DFT results

compound; symmetry; case; method; remark; total magnetization of the cell [Bohr magnetons]; maximum atom-resolved spin moment [Bohr magnetons]
Sc2YN3; Immm, no. 71; carbon-on-nitrogen substitution (site 2 of 2), doped with 16.7% carbon; GGA-PBE; doubtful; 0.084; 0.024
paraelectric SbSI; Pnma; Si substituting for Sb, 1 in 8; DFT-LDA; -; 1; 0.491
Mo3WS4Te4; P3m1, no. 156; chlorine-on-sulfur substitution (site 3 of 4), 1/16 substitution; DFT-LDA; doubtful; 0.147; 0.043
Mo2Se3Te; P-3m1, no. 164; antimony-on-tellurium substitution, 1/6 substitution; PBE+D3(BJ); doubtful; 0.375; 0.061
layered MnLi2O3; C2/m, no. 12; platinum-on-lithium substitution (site 2 of 3), 1/12 substitution; DFT-LDA; -; 0.994; 2.577
SnMgO2; Pm, no. 6; indium-on-magnesium substitution (site 2 of 3), 1/6 substitution; PBE+D3(BJ); -; 0.962; 0.080
Zn3CdS3Se; R3m, no. 160; antimony-on-cadmium substitution, 1/4 substitution; GGA-PBEsol; -; 0.998; 0.237
GaAlTe2; -; lead-on-gallium substitution in a sheet, doped with 20% lead; GGA-PBEsol; -; 1; 0.083
Li2PdO2; Immm; N substituting for O, 6.25% N; r2SCAN+D3(BJ)-ATM; -; 1; 0.438
MoWS2Te2; P-6m2, no. 187; neutral vacant tungsten site, 24 atoms per supercell; r2SCAN+rVV10; doubtful: the moment doesn't fit the electron count, so bands are partly filled on this k-mesh; 1.411; 0.153
AuBr; Fddd; S substituting for Br, under +2% of biaxial strain in the (110) plane, 6.25% S; GGA-PBE; -; 1; 0.355
Pb2HfTiO6; I4mm; Sb substituting for Pb, 1 in 8; r²SCAN; doubtful: the moment doesn't fit the electron count, so bands are partly filled on this k-mesh; 0.778; 0.401
WMoSe3Te; P3m1; In substituting for W, 1 in 4; DFT-LDA; doubtful; 0.001; 0.000
Ge3Si3N8; Cc; neutral N vacancy (site 2 of 8), 28-atom cell; GGA-PBE; -; 1; 0.081
chalcopyrite copper gallium ditelluride; -; cobalt-on-copper substitution, +1.6% biaxial strain in the (001) plane, 1/8 doping; B3LYP; -; 4; 2.224
InAl3O6; R3, no. 146; neutral aluminum interstitial, 40 atoms per supercell; GGA-PBE; doubtful; 0.330; 0.039
WSSe; -; neutral S-on-W antisite in a sheet, 36-atom cell; GGA-PBEsol; doubtful; 0.500; 0.066
aluminium nitride; -; carbon-on-nitrogen substitution, -0.5% equibiaxial strain parallel to (0001), C doping level 25%; GGA-PBEsol; doubtful; 0.210; 0.099
indium monoarsenide; P3m1, no. 156; manganese-on-indium substitution, 1/18 substitution; HSE; -; 4; 4.182
Cd2SSe; R3m, no. 160; phosphorus-on-selenium substitution (site 2 of 2), doped with 12.5% phosphorus; r²SCAN; doubtful: the moment doesn't fit the electron count, so bands are partly filled on this k-mesh; 0.786; 0.187
SiGe2N4; I-42d; Sb substituting for Ge, 1 in 8; GGA-PBEsol; doubtful; 0.110; 0.020
MnZn5Se6; Pmm2; Bi substituting for Se (site 4 of 4), 1 in 12; GGA-PBE; -; 9; 3.910
AlGaSc2O6; Cm, no. 8; chlorine-on-oxygen substitution (next to 1 Al, 1 Ga and 2 Sc), 1/24 substitution; r2SCAN+D3(BJ)-ATM; -; 1; 0.203
hexagonal-diamond germanium; -; neutral germanium interstitial, 48 atoms per supercell; GGA-PBEsol; doubtful; 0.464; 0.073